1. triclinic TiV3Sb2P6O24 (P1): r2SCAN+U magnetic moment 0.19 μ_B/atom
2. orthorhombic Ga2Rh5Sb (Pbam): r²SCAN magnetic moment 0.03 μ_B/atom